{"formula": "ordered Mg₀.₅Cd₀.₅Se(1 1 3) surface", "sg": "P4̄m2", "xc": "r²SCAN+rVV10", "surface energy [J/m2]": 0.7}
{"formula": "InSr₂F₇(1 0 2) surface", "sg": "P2₁/c", "xc": "r2SCAN meta-GGA", "surface energy [J/m2]": 0.5}
{"formula": "BeV₂₀Si₄C₇(2 2 1) surface", "sg": "Cmm2", "xc": "r2SCAN meta-GGA", "surface energy [J/m2]": 3.1}
{"formula": "TiCo4Be3", "sg": "P4/mmm", "case": "(110) surface, no spin", "xc": "r2SCAN meta-GGA", "surface energy [J/m2]": 3.0}
{"formula": "AgGe₁₅Te₈Se₈(0 3 2̄) surface", "sg": "P1", "xc": "r2SCAN meta-GGA", "surface energy [J/m2]": 0.3}
{"formula": "SnPu₂(101̄0) surface", "sg": "P6₃/mmc", "xc": "r2SCAN meta-GGA", "surface energy [J/m2]": 1.0}
{"formula": "Ce₂SbTe(0 0 1) surface", "sg": "P4/mmm", "xc": "r²SCAN+rVV10", "surface energy [J/m2]": 0.7}
{"formula": "Ga₂Zr₂Mg(2 1 0) surface", "sg": "P4/mbm", "xc": "r2SCAN meta-GGA", "surface energy [J/m2]": 1.8}
{"formula": "Pt₃Hf₂(1 1 6) surface", "sg": "I4/mmm", "xc": "r²SCAN+rVV10", "surface energy [J/m2]": 2.3}
{"formula": "BeTi₃P₂(1 0 1) surface", "sg": "Pnma", "xc": "r²SCAN+rVV10", "surface energy [J/m2]": 2.5}
{"formula": "BaSi₂(1 1 0) surface", "sg": "I4₁/amd", "xc": "r2SCAN meta-GGA", "surface energy [J/m2]": 0.6}
{"formula": "Zr₂MgO₅(0 2 3) surface", "sg": "Cmcm", "xc": "r2SCAN meta-GGA", "surface energy [J/m2]": 1.1}
{"formula": "GaZnMn₆N₂(1 1 1) surface", "sg": "Fm3̄m", "xc": "r2SCAN meta-GGA", "surface energy [J/m2]": 1.5}
{"formula": "CdAlSbTe", "sg": "R3m", "case": "(11-20) surface", "xc": "r2SCAN meta-GGA", "surface energy [J/m2]": 0.4}
{"formula": "Sn₄Nd₂La₃(1 1 3̄) surface", "sg": "P2₁/c", "xc": "r²SCAN+rVV10", "remark": "perhaps lowered by a distortion", "surface energy [J/m2]": 1.0}
{"formula": "Pa₂CeO₇(011̄2) surface", "sg": "R3̄m", "xc": "r2SCAN meta-GGA", "surface energy [J/m2]": 0.8}